Calculated properties

crystal; case; functional; remark; Bader charge of the reacting Ti atom in the activated complex [e]; Bader charge of the reacting O atom in the activated complex [e]; Bader charge of the reacting Cl atom in the activated complex [e]; Bader charge of the reacting H atom in the activated complex [e]
chlorine-terminated rutile TiO2 (110) facet with 2.6 bridging and 2.6 singly coordinated Cl per nm²; etch step *TiCl2 + HCl(g) → *TiCl2-Cl + H (on 1 O), where Cl is shared with Ti (HCl splitting its H-Cl bond), initial bond lengths of one Ti at the site: Ti–O 1.83, 1.84, 1.96, 2.01 Å and Ti–Cl 2.47, 2.50 Å, 1.15 nm² cell; r2SCAN+rVV10; "includes the strain of a crowded layer; sensitive to the slab's thickness; the saddle covers only a later part of the step"; 2.26; -1.25; -0.43; 0.43